DFT results

According to rev-vdW-DF2, the band of the O-H stretch of OH bonded to Si (2 modes per cell) at the reacting site before the step O-H* + Hf(NEtMe)4 → O-Hf(NEtMe)3* + HNEtMe on α-cristobalite SiO2(101) with 4.9 single silanols per nm² (1.6 nm² cell) (remark: such values missed their lab check in r2SCAN+rVV10) has an intensity-weighted centroid of the harmonic frequencies of 3622 cm⁻¹.

At the PBEsol at r2SCAN's lattice level, Sn on Si's site next to interstitial N in diamond cubic Si in Fd-3m (charge +1, Cs symmetry, local vibrational mode: the 3rd highest of 3, mostly of atoms other than the defect's N) (remark: the structure may be metastable in r2SCAN) shows a harmonic vibrational frequency (64-site supercell, single k-point) of 535 cm⁻¹.